Computed values

BAs (space group F-43m) doped with 5.7×10²⁰ cm⁻³ Ge occupying 1.56% of the B sublattice, periodic array of neutral dopants, at the undoped r2SCAN lattice, site symmetry -43m by DFT-r2SCAN (remark: not checked against measurements) => mean Ge nearest-neighbour bond length 2.314 angstrom, off-centre displacement of germanium 0.00 angstrom, mean NN distance dNN of the replaced atom (undoped host) 2.072 angstrom
AlSb (space group F-43m) doped with 2.7×10²⁰ cm⁻³ Ge occupying 1.56% of the Sb sublattice, periodic array of neutral dopants, at the undoped r2SCAN+rVV10 lattice, site symmetry -43m by DFT-r2SCAN (remark: not checked against measurements) => mean Ge nearest-neighbour bond length 2.472 angstrom, off-centre displacement of germanium 0.00 angstrom, mean NN distance dNN of the replaced atom (undoped host) 2.667 angstrom
MgZnO2 in space group Pmc2₁ with 3.12% Ge substitution on the Mg sublattice, 6.6×10²⁰ cm⁻³, ordered alloy, periodic array of neutral dopants, at the undoped r2SCAN lattice, site symmetry m by DFT-r2SCAN (remark: not checked against measurements) => mean Ge nearest-neighbour bond length 2.151 angstrom, shortest nearest-neighbour bond length at the germanium atom 1.943 angstrom, longest first-neighbour distance around the germanium atom 2.759 angstrom, off-centre displacement of germanium 0.14 angstrom, mean NN distance dNN of the replaced atom (undoped host) 1.964 angstrom